According to HSE06, a neutral In-on-Sc antisite (site 2 of 3) in Sc5InN6 (space group P2/m) (24-atom cell) has a computed width of the largest electronic gap close to EF of 1.803 eV and a computed energy gap between occupied and unoccupied states of 1.803 eV.
When bulk GaAs (phase not stated) is measured, the band gap is 1.42 eV (crystalline material). At the HSE06@PBE level, the (10-10) surface of wurtzite GaAs (space group P63mc) (10.3 Å film) shows a computed electronic band gap of 1.64 eV.
At the PBE level, a (001)-oriented surface of Ir2Pd3 (space group Immm) (t_film = 20.3 Å) (remark: doubtful: it includes the strain energy of another functional's geometry) shows a surface energy per unit area of 1.74 J/m².
At the PBE level, AlIn3C2O2 (space group P3m1) (remark: doubtful: it includes the strain energy of another functional's geometry) shows a formation energy from the elements of -0.23 eV per atom.
According to SCAN, a (010)-oriented surface of Al3PAs2 (space group Cc) (t_film = 17.9 Å) has an ionisation energy of 5.70 eV.
At the HSE06 level, a (11-20)-oriented surface of InAlAsSb (space group R3m) (t_film = 8.8 Å) shows a conduction band minimum below the vacuum level of 3.78 eV.
According to PET-OMAD-S (machine-learned potential), Hf2TaC3 (space group C2/m) (remark: without LO-TO splitting) has a highest phonon wavenumber at q = 0 (without LO–TO splitting) of 700 1/cm.
At the rev-vdW-DF2 level, Mn2P2As3BrCl2 (space group Cm) shows a magnetic moment of 0.87 μB per atom.
According to PBEsol+D3, the (110) surface of chalcopyrite AgGaSe2 (space group I-42d) (4.2 Å film) has a conduction band minimum below the vacuum level of 3.78 eV.
According to HSEsol, an Au_Pt center in rubidium tetrachloroplatinate (space group P4/mmm) (sublattice concentration 1/4) (remark: doubtful) has a computed width of the largest electronic gap close to EF of 1.641 eV.
According to PBE, a S_N center (next to 1 Mo and 2 W) in WMo2AlN4 (space group P1) (sublattice concentration 1/12) has a density of electronic states g(E) within roughly 0.4 eV on either side of the Fermi level of 0.380 states/eV per atom.
At the optB88-vdW level, a (100)-oriented surface of FeB-type zirconium monosilicide (t_film = 13.9 Å) shows a surface energy per unit area of 2.48 J/m².